Calculated properties

HgAl3 (No. 187) by PET-MAD-S 1.6 (machine-learned potential) -> formation energy from the elements 0.16 eV atom⁻¹
PbTe, sheet by PBEsol -> electron band mass 0.12 m₀
PtZnO2 (No. 129), -2.25% biaxial strain in the (001) plane by rev-vdW-DF2 -> unit-cell parameter a 3.911 Å, lattice constant c 6.300 Å, density 10.08 g/cm³, average nearest-neighbor distance ⟨d_NN⟩ 2.028 Å, smallest first-neighbour distance of oxygen 2.010 Å, longest O bond length in the first coordination shell 2.082 Å
YSc2N3 (No. 71), +1% uniaxial strain along [100] by PBEsol -> calculated band-gap energy 0.00 eV